Q: What does harmonic transition-state theory on rev-vdW-DF2 give for H transfer from CH3OH* to Me-amd* to form HMe-amd* and CH3O* on Rh(111) (HMe-amd: N,N'-dimethylacetamidine, Me-amd: N,N'-dimethylacetamidinate) (remark: this method missed its lab check on barriers)?
A: The log10 of the forward rate constant in s⁻¹ (200 °C, per site at unit coverages) is 10.5, the log10 of the forward rate constant in s⁻¹ (300 °C, per site at unit coverages) is 10.4, the log10 of the forward rate constant in s⁻¹ (400 °C, per site at unit coverages) is 10.4 and the log10 of the backward rate constant in s⁻¹ (300 °C, per site at unit coverages) is 11.7.

Q: What does harmonic transition-state theory on optB88-vdW//rev-vdW-DF2 give for SiBrI2(ads) → SiI2(ads) + Br(ads) on Si-terminated tetragonal MoSi2(112) (remark: the same calculation in rev-vdW-DF2 missed its lab check on barriers; the surface itself rearranges)?
A: The log10 of the forward rate constant in s⁻¹ (200 °C) is 7.4, the log10 of the forward rate constant in s⁻¹ (300 °C) is 8.3 and the log10 of the forward rate constant in s⁻¹ (400 °C) is 8.9.